Calculated properties

PrY3Cu8P8 [#107] by DFT (PBEsol) → volume 15.3 Å³/atom
ordered Mg0.5Cd0.5ZnSiO4 [#6] by SevenNet-0+D3(BJ) (machine-learned potential) → volume 9.6 Å³/atom